DFT results

## N_O centre near the interface of Al2SiO5-capped GaN(0001), 0.8 Å into the amorphous Al2SiO5 from interface 1, the Ga face, (0001), of GaN against Al2SiO5, at a site bonded to 2 Al + 1 Ga
HISS results
remark: one site in one model; the glass itself may hold the carrier; not converged with the cell's size; the same calculation in HSE06 missed its lab check
transition level above valence band of GaN (+3/+2): 0.08 eV